{"compound": "MgTiN2", "space_group": "I41/amd", "method": "r2SCAN meta-GGA", "electron effective mass [m_0]": 0.33}
{"compound": "Ag2MgSiS4", "space_group": "Pc", "system": "carriers: electrons", "method": "HSE06 with spin-orbit coupling where it matters, over all directions", "electron effective mass [m_0]": 0.26}
{"compound": "AgAlGeSe4", "space_group": "I-4", "system": "carriers: electrons", "method": "HSE06 with spin-orbit coupling where it matters, over all directions", "electron effective mass [m_0]": 0.47}
{"compound": "2H-WSe2", "space_group": "P63/mmc", "method": "HSE06 with spin-orbit coupling where it matters, over all directions", "electron effective mass [m_0]": 0.50}
{"compound": "Mg2AsN3", "space_group": "Cmc21", "method": "r2SCAN meta-GGA", "electron effective mass [m_0]": 0.30}
{"compound": "YInTe3", "space_group": "Ama2", "method": "r2SCAN+rVV10, without spin-orbit coupling, over all directions", "electron effective mass [m_0]": 0.37}
{"compound": "InGeTe", "space_group": "R-3m", "method": "HSE06 with spin-orbit coupling where it matters, over all directions", "electron effective mass [m_0]": 0.06}
{"compound": "zircon-type HfSiO4", "method": "HSE06 with spin-orbit coupling where it matters, over all directions", "electron effective mass [m_0]": 2.22}